First-principles data

Formula & Symmetry & System & Theory & Result \\
\hline
fcc copper & - & (001)-oriented surface, slab thickness = 8.9 Å & r²SCAN & electronic DOS in a window of about ±0.2 eV centered on the Fermi energy 0.306 states/eV per atom \\
cobalt & - & (110)-cut slab, approximately 9 Å thick, with Fe on the outermost Co sites & LDA & electronic DOS in a window of about ±0.2 eV centered on the Fermi energy 1.205 states/eV per atom; degree of spin polarisation around E$_F$ -63.69 %; highest spin magnetic moment among all atomic sites 2.756 Bohr magnetons \\
TiVO$_4$ & #65 & (010)-oriented surface, slab thickness = 6.6 Å & GGA-PBEsol & electronic DOS in a window of about ±0.2 eV centered on the Fermi energy 0.252 states/eV per atom; degree of spin polarisation around E$_F$ 99.55 %; highest spin magnetic moment among all atomic sites 0.974 Bohr magnetons \\
B2 CoFe & #221 & (110)-oriented surface, slab thickness = 7.9 Å & LDA & electronic DOS in a window of about ±0.2 eV centered on the Fermi energy 0.759 states/eV per atom; degree of spin polarisation around E$_F$ -55.19 %; highest spin magnetic moment among all atomic sites 2.821 Bohr magnetons \\